At the PET-OMAD-S (machine-learned potential) level, In$_3$Ga$_3$N$_4$As$_2$ (P3m1, trigonal) (+1% biaxial strain parallel to (10-10)) shows a cell volume per atom of 17.1 Å³/atom.
According to rigid-ion Morse (force field), Mg2ZnO3 (P-3m1) (+3% biaxial strain in the (0001) plane, other dimensions held) has an energy difference ΔE with respect to the unstrained lattice of 20.46 meV/atom and a mean in-plane normal stress in the tension-positive convention of 10.84 GPa.